Calculated properties

Q: What does r2SCAN give for Pd8PbH4 (I4/mmm, No. 139)?
A: The density is 11.64 g/cm³, the energy above competing phases is 8 meV/atom, the cohesive energy is 3.62 eV/atom and the states at Fermi level is 0.39 per eV per atom.

Task: estimate the r2SCAN result for Sr3Ga3N5 (P-1, No. 2).
Answer: density 5.32 g/cm³, energy above competing phases -2 meV/atom and cohesive energy 4.19 eV/atom
In experiments on Sr3Ga3N5 (P-1), the density is 5.322 g/cm³ (triclinic, calculated from X-ray cell).

Q: What does r2SCAN+rVV10 give for CuAl2AsSe2 (I-4m2, No. 119)?
A: The density is 4.45 g/cm³, the energy above competing phases is 13 meV/atom and the cohesive energy is 4.03 eV/atom.

Q: What does r2SCAN give for K2BaTa2O7 (I4/mmm, No. 139)?
A: The density is 6.48 g/cm³, the energy above competing phases is -33 meV/atom and the cohesive energy is 6.29 eV/atom.

Q: What does rev-vdW-DF2 give for Sb2AsS2 (C2/m)?
A: The density is 5.20 g/cm³, the energy above competing phases is -1 meV/atom and the states at Fermi level is 0.00 per eV per atom.
As measured, it has a density of 5.21 g/cm³ (pääkkönenite, X-ray density).

Task: estimate the r2SCAN result for strontium lutetium oxide (Pnma, No. 62).
Answer: density 8.56 g/cm³, energy above competing phases -26 meV/atom and cohesive energy 6.75 eV/atom

Q: What does PBEsol give for Ti2V2C3 (R-3m, No. 166)?
A: The density is 5.41 g/cm³, the energy above competing phases is 32 meV/atom and the states at Fermi level is 0.33 per eV per atom.

Task: estimate the r2SCAN result for tetragonal spinel MnV2O4 (I41/amd, No. 141).
Answer: density 4.82 g/cm³ and cohesive energy 5.90 eV/atom
Experiment gives MnV2O4 (cubic spinel, Fd-3m) a density of 4.76 g/cm³ (pycnometry).

Q: What does r2SCAN+U give for CoAl3O6 (R3, No. 146)?
A: The density is 4.60 g/cm³ and the energy above competing phases is 23 meV/atom.

Task: estimate the r2SCAN result for Ti3Si2 (P4/mbm, No. 127).
Answer: density 4.38 g/cm³, energy above competing phases 13 meV/atom, cohesive energy 5.46 eV/atom and states at Fermi level 0.75 per eV per atom

Q: What does r2SCAN give for Sr3P6O6N8 (P-3, No. 147)?
A: The density is 3.91 g/cm³, the energy above competing phases is -21 meV/atom and the cohesive energy is 5.31 eV/atom.

Task: estimate the r2SCAN result for chalcopyrite CdSnSb2.
Answer: density 5.63 g/cm³, energy above competing phases -27 meV/atom, cohesive energy 2.45 eV/atom and states at Fermi level 0.00 per eV per atom

Task: estimate the r2SCAN result for CsCu2Sb2 (C2/m, No. 12) (nonmagnetic calculation).
Answer: density 5.88 g/cm³, cohesive energy 2.95 eV/atom and states at Fermi level 0.307 per eV per atom

Task: estimate the r2SCAN result for V2Mo2C3 (C2/m, No. 12).
Answer: density 7.40 g/cm³, energy above competing phases 63 meV/atom, cohesive energy 6.56 eV/atom and states at Fermi level 0.50 per eV per atom

Task: estimate the r2SCAN+rVV10 result for Au3AsTe4 (Pmn21, No. 31).
Answer: density 8.19 g/cm³, energy above competing phases 164 meV/atom, cohesive energy 2.97 eV/atom and states at Fermi level 0.32 per eV per atom

Task: estimate the r2SCAN result for MnFe2Ga3 (Cmmm, No. 65).
Answer: density 7.86 g/cm³, energy above competing phases 9 meV/atom, cohesive energy 3.67 eV/atom and states at Fermi level 0.43 per eV per atom

Task: estimate the r2SCANh result for Li2Pt2H5 (Imma).
Answer: density 8.70 g/cm³ and energy above competing phases 63 meV/atom

Q: What does r2SCAN give for Rb3Au2Br (I4/mmm, No. 139)?
A: The density is 4.82 g/cm³, the energy above competing phases is 55 meV/atom and the cohesive energy is 2.56 eV/atom.

Q: What does r2SCAN+rVV10 give for C2S4O6F4 (P21/c, No. 14)?
A: The density is 2.42 g/cm³, the energy above competing phases is 517 meV/atom and the cohesive energy is 3.82 eV/atom.

Task: estimate the r2SCAN+rVV10 result for Pb7Bi4Se13 (C2/m).
Answer: density 7.87 g/cm³, energy above competing phases 6 meV/atom and cohesive energy 3.36 eV/atom
In experiments on it, the density is 7.96 g/cm³ (monoclinic, single crystal, 298 K, X-ray density).

Task: estimate the r2SCAN result for CaPrNi2O6 (P21/m, No. 11).
Answer: density 6.16 g/cm³, energy above competing phases 34 meV/atom and states at Fermi level 0.16 per eV per atom

Task: estimate the r2SCAN+U result for MgCoAs2O7 (P21/c, No. 14).
Answer: density 4.29 g/cm³ and energy above competing phases 4 meV/atom

Q: What does r2SCAN give for FeTi4S8 (C2/m, No. 12)?
A: The density is 3.57 g/cm³, the energy above competing phases is -4 meV/atom, the cohesive energy is 5.04 eV/atom and the states at Fermi level is 0.44 per eV per atom.

Task: estimate the r2SCAN result for Ga2TiO5 (Cmcm, No. 63).
Answer: density 5.00 g/cm³, energy above competing phases 43 meV/atom and cohesive energy 5.58 eV/atom